trigonal HfSeS (P3m1), electrons in the conduction band; HSE06 + spin-orbit coupling; thermoelectric power at 300 K and a carrier density of 1e+18 cm⁻³: -596 uV/K; thermoelectric power at 300 K and a carrier density of 1e+19 cm⁻³: -399 uV/K; thermoelectric power at 300 K and a carrier density of 1e+20 cm⁻³: -212 uV/K; thermoelectric power at 300 K and a carrier density of 1e+21 cm⁻³: -80 uV/K
AgAlGeS4 (I-4), holes; HSE06 + spin-orbit coupling; thermoelectric power at 300 K and a carrier density of 1e+18 cm⁻³: 663 uV/K; thermoelectric power at 300 K and a carrier density of 1e+19 cm⁻³: 465 uV/K; thermoelectric power at 300 K and a carrier density of 1e+20 cm⁻³: 274 uV/K; thermoelectric power at 300 K and a carrier density of 1e+21 cm⁻³: 116 uV/K
rock-salt PrN (Fm-3m), holes; HSE; thermoelectric power at 300 K and a carrier density of 1e+18 cm⁻³: 541 uV/K; thermoelectric power at 300 K and a carrier density of 1e+19 cm⁻³: 347 uV/K; thermoelectric power at 300 K and a carrier density of 1e+20 cm⁻³: 180 uV/K; thermoelectric power at 300 K and a carrier density of 1e+21 cm⁻³: 74 uV/K
HgCdS2 (Pmn21), holes; HSE06 + spin-orbit coupling; thermoelectric power at 300 K and a carrier density of 1e+18 cm⁻³: 509 uV/K; thermoelectric power at 300 K and a carrier density of 1e+19 cm⁻³: 317 uV/K; thermoelectric power at 300 K and a carrier density of 1e+20 cm⁻³: 160 uV/K; thermoelectric power at 300 K and a carrier density of 1e+21 cm⁻³: 58 uV/K
cubic ZnTa2N4 (Fd-3m), electrons in the conduction band; r2SCAN + spin-orbit coupling (remark: The undoped crystal's own electrons and holes change the coefficient by 10 μV/K or more up to 10¹⁸ per cm³ at 600 K and up to 10¹⁹ at 900 K, and the second set's often at heavier doping and lower temperature too. Those values hang on the gap, and on giving electrons and holes the same relaxation time. r2SCAN usually makes a gap too narrow. HSE06 gives these bands a gap of 1.10 eV); thermoelectric power at 300 K and a carrier density of 1e+18 cm⁻³: -366 uV/K; thermoelectric power at 300 K and a carrier density of 1e+19 cm⁻³: -181 uV/K; thermoelectric power at 300 K and a carrier density of 1e+20 cm⁻³: -57 uV/K
orthorhombic YCuO3 (Pbcm), electrons in the conduction band; HSE06 + spin-orbit coupling; thermoelectric power at 300 K and a carrier density of 1e+18 cm⁻³: -711 uV/K; thermoelectric power at 300 K and a carrier density of 1e+19 cm⁻³: -513 uV/K; thermoelectric power at 300 K and a carrier density of 1e+20 cm⁻³: -316 uV/K; thermoelectric power at 300 K and a carrier density of 1e+21 cm⁻³: -141 uV/K
orthorhombic copper(I) tetrathiophosphate (Pmn21), mobile holes (h⁺); r2SCAN + spin-orbit coupling (remark: The undoped crystal's own electrons and holes change the coefficient by 10 μV/K or more up to 10¹⁸ per cm³ at 900 K, and the second set's often at heavier doping and lower temperature too. Those values hang on the gap, and on giving electrons and holes the same relaxation time. r2SCAN usually makes a gap too narrow. HSE06 gives these bands a gap of 2.24 eV); thermoelectric power at 300 K and a carrier density of 1e+18 cm⁻³: 566 uV/K; thermoelectric power at 300 K and a carrier density of 1e+19 cm⁻³: 371 uV/K; thermoelectric power at 300 K and a carrier density of 1e+20 cm⁻³: 194 uV/K; thermoelectric power at 300 K and a carrier density of 1e+21 cm⁻³: 76 uV/K
orthorhombic zinc tantalate (Imm2), mobile holes (h⁺); r2SCAN + spin-orbit coupling; thermoelectric power at 300 K and a carrier density of 1e+18 cm⁻³: 658 uV/K; thermoelectric power at 300 K and a carrier density of 1e+19 cm⁻³: 461 uV/K; thermoelectric power at 300 K and a carrier density of 1e+20 cm⁻³: 266 uV/K; thermoelectric power at 300 K and a carrier density of 1e+21 cm⁻³: 93 uV/K
CdGa4As4Se (R3m), electrons; r2SCAN + spin-orbit coupling; thermoelectric power at 300 K and a carrier density of 1e+18 cm⁻³: -136 uV/K; thermoelectric power at 300 K and a carrier density of 1e+19 cm⁻³: -42 uV/K
orthorhombic Rb2LiVO4 (Cmc21), mobile holes (h⁺); HSE06 + spin-orbit coupling (remark: The holes are so heavy that they may hop rather than move in bands, which the calculation assumes); thermoelectric power at 300 K and a carrier density of 1e+18 cm⁻³: 736 uV/K; thermoelectric power at 300 K and a carrier density of 1e+19 cm⁻³: 538 uV/K; thermoelectric power at 300 K and a carrier density of 1e+20 cm⁻³: 342 uV/K; thermoelectric power at 300 K and a carrier density of 1e+21 cm⁻³: 156 uV/K
cubic BaIrP (P213), electrons in the conduction band; HSE06 + spin-orbit coupling; thermoelectric power at 300 K and a carrier density of 1e+18 cm⁻³: 6 uV/K; thermoelectric power at 300 K and a carrier density of 1e+19 cm⁻³: 6 uV/K; thermoelectric power at 300 K and a carrier density of 1e+20 cm⁻³: 6 uV/K; thermoelectric power at 300 K and a carrier density of 1e+21 cm⁻³: 3 uV/K
monoclinic sodium tellurate(IV) (P21/c), mobile holes (h⁺); HSE06 + spin-orbit coupling; thermoelectric power at 300 K and a carrier density of 1e+18 cm⁻³: 552 uV/K; thermoelectric power at 300 K and a carrier density of 1e+19 cm⁻³: 356 uV/K; thermoelectric power at 300 K and a carrier density of 1e+20 cm⁻³: 171 uV/K; thermoelectric power at 300 K and a carrier density of 1e+21 cm⁻³: 36 uV/K
orthorhombic barium copper tin selenide (Ama2), electrons in the conduction band; r2SCAN + spin-orbit coupling (remark: The undoped crystal's own electrons and holes change the coefficient by 10 μV/K or more up to 10¹⁸ per cm³ at 900 K, and the second set's often at heavier doping and lower temperature too. Those values hang on the gap, and on giving electrons and holes the same relaxation time. r2SCAN usually makes a gap too narrow. HSE06 gives these bands a gap of 1.50 eV); thermoelectric power at 300 K and a carrier density of 1e+18 cm⁻³: -295 uV/K; thermoelectric power at 300 K and a carrier density of 1e+19 cm⁻³: -132 uV/K; thermoelectric power at 300 K and a carrier density of 1e+20 cm⁻³: -93 uV/K; thermoelectric power at 300 K and a carrier density of 1e+21 cm⁻³: -27 uV/K
rhombohedral Ba4PtO6 (R-3c), electrons in the conduction band; r2SCAN + spin-orbit coupling; thermoelectric power at 300 K and a carrier density of 1e+18 cm⁻³: -726 uV/K; thermoelectric power at 300 K and a carrier density of 1e+19 cm⁻³: -528 uV/K; thermoelectric power at 300 K and a carrier density of 1e+20 cm⁻³: -329 uV/K; thermoelectric power at 300 K and a carrier density of 1e+21 cm⁻³: -127 uV/K
tetragonal CuIn2PS2 (I-4m2), mobile holes (h⁺); r2SCAN + spin-orbit coupling (remark: The undoped crystal's own electrons and holes change the coefficient by 10 μV/K or more up to 10¹⁸ per cm³ at 300 K, up to 10¹⁹ at 600 K and up to 10²⁰ at 900 K, and the second set's often at heavier doping and lower temperature too. Those values, of which some even have their sign reversed, hang on the gap, and on giving electrons and holes the same relaxation time. r2SCAN usually makes a gap too narrow. HSE06 gives these bands a gap of 0.97 eV); thermoelectric power at 300 K and a carrier density of 1e+18 cm⁻³: 467 uV/K; thermoelectric power at 300 K and a carrier density of 1e+19 cm⁻³: 349 uV/K; thermoelectric power at 300 K and a carrier density of 1e+20 cm⁻³: 194 uV/K; thermoelectric power at 300 K and a carrier density of 1e+21 cm⁻³: 75 uV/K
InRhO3 (Pnma), electrons; HSE06 + spin-orbit coupling; thermoelectric power at 300 K and a carrier density of 1e+18 cm⁻³: -366 uV/K; thermoelectric power at 300 K and a carrier density of 1e+19 cm⁻³: -183 uV/K; thermoelectric power at 300 K and a carrier density of 1e+20 cm⁻³: -62 uV/K; thermoelectric power at 300 K and a carrier density of 1e+21 cm⁻³: -65 uV/K